Computed values

Crystal	Space group	Functional	Formation energy [eV atom⁻¹]
HfSnPt2Se8	P2/m	vdW-DF-cx	-0.58
Ga₃N₇Sc₄	R3m	PET-OMat-S (machine-learned potential)	-1.12
Ge₂SSe₂Te	P3m1	rVV10	-0.09
Nb₂Ta₃V	R3̄m	r²SCAN	0.10